formula & method & total energy change from the initial state [eV] \\
\hline
Si: the Si(001) surface with 1 C, 2 Si and 2 H added, structure 22f138 & r2SCAN & -0.24 \\
AlN: AlN with 1 Ge, 1 O and 1 H added, and 1 Al and 2 N removed, structure d46039 & PBEsol & -2.92 \\
Ge: germanium with 1 B and 1 N added, and 3 Ge removed, in charge state −1, structure 26c1e8 & PBEsol & -0.14 \\
SiO2: α-quartz with 1 N and 1 O added, structure 6d161e & r2SCAN & -0.85 \\
HfO2: monoclinic HfO2 with 1 C and 4 H added, in charge state +2, structure e26f47 & PBEsol & 0.36 \\
In2O3: In2O3 with 4 F added and 1 O removed, in charge state −1, structure 728cf0 & PBEsol & 0.09 \\
TiN: the TiN(001) surface with 1 Cl and 2 O added, and 1 N removed, structure dd34a2 & PBEsol & -5.67 \\
MgO: MgO with 4 H added and 1 Mg removed, in charge state +2, structure 194c62 & PBEsol & -2.07 \\
Al2O3: α-Al2O3 with 2 C, 1 O and 1 Si added, and 3 Al removed, in charge state +1, structure fd6a2f & PBEsol & 1.49 \\
GaN: GaN with 1 O added, and 1 Ga and 1 N removed, in charge state −1, structure f344ca & PBEsol & 0.90 \\
Cu: the Cu(111) surface with 1 Cl, 2 O and 1 H added, structure 017cd3 & PBEsol & -0.79 \\
SiC: 4H-SiC with 2 N and 1 Si added, structure 159e80 & PBEsol & -0.81 \\
ZrO2: monoclinic ZrO2 with 1 Cl, 1 Nb and 1 O added, and 1 Zr removed, structure c7163e & PBEsol & -0.49 \\
BN: monolayer hexagonal BN with 1 C and 1 O added, and 3 B removed, structure ea5308 & r2SCAN & -1.25 \\